According to DFT (PBE), ZrCuPb [P63/mmc] has a lattice parameter along the a axis of 4.590 angstrom, a c-axis lattice parameter of 6.507 angstrom, a ρ of 10.13 g/cm³, an average nearest-neighbour interatomic distance of 2.803 angstrom, a smallest first-neighbour distance of copper of 2.650 angstrom and a first-shell Cu bond distance (max.) of 2.650 angstrom.
At the DFT (PBEsol) level, KLaMn2O6 [P4/mmm] (FM spin arrangement) shows a lattice parameter along the a axis of 3.785 angstrom, a c-axis lattice parameter of 7.628 angstrom, a ρ of 5.831 g/cm³ and an average nearest-neighbour interatomic distance of 2.037 angstrom.
According to DFT (PBEsol), BeVMn [Ama2] (+0.5% isotropic strain within the (001) plane) has a lattice parameter along the a axis of 7.311 angstrom, a unit-cell parameter b of 7.720 angstrom, a c-axis lattice parameter of 4.456 angstrom, a ρ of 6.068 g/cm³, an average nearest-neighbour interatomic distance of 2.316 angstrom and a smallest first-neighbour distance of manganese of 2.204 angstrom.
According to r2SCAN meta-GGA, Ba2LaSbO6 [R-3] has a lattice parameter along the a axis of 6.140 angstrom, a c-axis lattice parameter of 14.85 angstrom, a ρ of 6.486 g/cm³, an average nearest-neighbour interatomic distance of 2.192 angstrom and a minimum La–neighbor distance d_min of 2.366 angstrom.
At the DFT (PBE) level, Pr2NiAs2 [P63/mmc] shows a lattice parameter along the a axis of 4.207 angstrom and a c-axis lattice parameter of 15.17 angstrom.
According to DFT (PBEsol), TaVH [Cm] has a lattice parameter along the a axis of 4.598 angstrom, a unit-cell parameter b of 3.217 angstrom, a c-axis lattice parameter of 4.495 angstrom, a ρ of 11.63 g/cm³, an average nearest-neighbour interatomic distance of 1.829 angstrom and a β angle of the conventional unit cell of 90.12 degrees.
At the DFT (PBEsol) level, Zn2AsI [P-6m2] shows a lattice parameter along the a axis of 3.882 angstrom, a c-axis lattice parameter of 6.659 angstrom, a ρ of 6.353 g/cm³, an average nearest-neighbour interatomic distance of 2.690 angstrom, a smallest first-neighbour distance of iodine of 3.033 angstrom and a first-shell I bond distance (max.) of 3.033 angstrom.
At the PBE+U level, Gd2IrGe3 [P6_3/mmc] shows a lattice parameter along the a axis of 8.495 angstrom and a c-axis lattice parameter of 8.086 angstrom.
According to DFT (PBE), TaWSi4 [C2/m] (+1.2% biaxial strain in the (010) plane) has a lattice parameter along the a axis of 8.756 angstrom, a unit-cell parameter b of 3.226 angstrom, a c-axis lattice parameter of 6.594 angstrom, a ρ of 9.178 g/cm³, an average nearest-neighbour interatomic distance of 2.658 angstrom and a smallest first-neighbour distance of silicon of 2.648 angstrom.
At the DFT (PBE) level, LaCo2B [P6_222] shows a lattice parameter along the a axis of 5.598 angstrom and a c-axis lattice parameter of 6.298 angstrom.
According to DFT (PBEsol), VSnS4 [Cmmm] (P = 1.5 GPa) has a lattice parameter along the a axis of 7.987 angstrom, a unit-cell parameter b of 8.018 angstrom, a c-axis lattice parameter of 3.723 angstrom, a ρ of 4.150 g/cm³, an average nearest-neighbour interatomic distance of 2.365 angstrom and a smallest first-neighbour distance of sulfur of 2.329 angstrom.
At the DFT (PBE) level, Ba2TiSnO6 [P4/mmm] shows a lattice parameter along the a axis of 5.792 angstrom, a c-axis lattice parameter of 4.115 angstrom, a ρ of 6.462 g/cm³ and an average nearest-neighbour interatomic distance of 2.194 angstrom.